Calculated properties

Formula; Space group; System; Method; Result
MgRu2O6; P42/mnm; -; PBEsol+U; frequency of the highest polar LO mode 764 cm⁻¹
CaMnO₃; #62; at 600 kelvin; r²SCAN+U; "cubic anharmonicity of the forces at classical thermal amplitudes as a percentage of the harmonic term 20; Γ_4ph as a percentage of Γ_total for heat-carrying phonons 12; percentage contribution of tunneling to thermal conductivity 21"
ZnSnAsP; I212121; holes; HSE06 + SOC; "(S²σ/τ)_max at room temperature subject to abs(S) ≥ 100 μV/K 7.9 ×10¹⁰ W/(m K² s); (S²σ/τ)_max at T = 600 K subject to abs(S) ≥ 100 μV/K 33 ×10¹⁰ W/(m K² s)"
CaMgSn; #129; -; r2SCAN; "centroid of the phonon DOS 151 cm⁻¹; Debye characteristic temperature from the first moment of the phonon spectrum 289 K; largest phonon DOS gap 0 cm⁻¹; zero-point energy correction 28.0 meV atom⁻¹; constant-volume specific heat capacity at 298 K 0.389 kJ/(kg K)"